First-principles data

D023-ZrGa3 (I4/mmm), (100) surface, 10.0 Å film / PBE / work function: 4.0 eV
Bi₂Sb₂SeS₃Te₂, point defect Vac_Te⁰ (next to 2 Bi and 4 Sb) in a sheet, supercell size: 20 atoms / WC (remark: doubtful) / work function: 4.9 eV
ZrSnSe₄ (P2/m), 2D slab, layer count 1 / PBE+D3(BJ) / work function: 5.8 eV
FeB-type HfSi (100), 6.8 Å thick layer / PBEsol / work function: 3.0 eV
PtNiCu₂ (010) (Cm), 5.3 Å thick layer / PBEsol / work function: 4.8 eV
AuAg, slab cut parallel to the (112̄0) plane, ~9 Å slab cut parallel to the {110} planes of the cubic parent structure / PBEsol / work function: 4.7 eV
IrNi2Cu (Pmmm), (110) surface, 8.4 Å film / PW91 / work function: 5.0 eV
ZrN (101̄0) (P6₃/mmc), 11.0 Å thick layer / r²SCAN / work function: 3.6 eV; vs experiment: ZrN (Fm-3m): work function = 3.9 eV
TaMoGe₂Si₂ (100) (C2/m), 4.1 Å thick layer / PBE / work function: 4.3 eV
ZrVC2 (R-3m), (11-20) surface, 6.2 Å film / PBEsol / work function: 3.5 eV
LaAgCu (112̄0) (P6̄m2), 4.6 Å thick layer / PBE / work function: 3.7 eV
Y₂Pd₂Pb (100) (P4/mbm), 3.9 Å thick layer / r²SCAN / work function: 3.5 eV
W2GeSi3 (Amm2), (010) surface, 6.9 Å film / PBE / work function: 4.3 eV
ZrCuSiP (100) (P4/nmm), 3.6 Å thick layer / PBEsol / work function: 4.7 eV
AgCuSn, slab cut parallel to the (001) plane, thickness of about 13 Å, with substitution of the outermost Sn by Pd / PBEsol / work function: 4.9 eV
NbSSe (P6₃mc), 2D slab, layer count 1 / LDA (remark: doubtful) / work function: 6.1 eV
ZrSiS (100) (P4/nmm), 5.3 Å thick layer / PBEsol / work function: 4.4 eV
α-Ta₂C (101̄0), 5.4 Å thick layer / PBEsol / work function: 3.8 eV
K (Im-3m), (111) surface, 21.4 Å film / PBE+D2 / work function: 2.2 eV; vs experiment: K (bcc, Im-3m): work function = 2.24 eV
TiWN (112̄0) (P3m1), 6.0 Å thick layer / PBE / work function: 3.6 eV
NiAl₅ (001) (P2/m), 19.7 Å thick layer / r²SCAN (remark: doubtful: the cells may differ in a second way, such as a distortion that only some of them made, so their differences needn't come from the stated change) / work function: 4.1 eV
HfTiS2Se2 (Pm), sheet, 1 layer / PBEsol (remark: doubtful) / work function: 5.5 eV
HfMoN2 (P-6m2), (11-20) surface, 6.0 Å film / BLYP / work function: 3.3 eV
TiAl (112̄0) (P6̄m2), 10.1 Å thick layer / r²SCAN / work function: 3.5 eV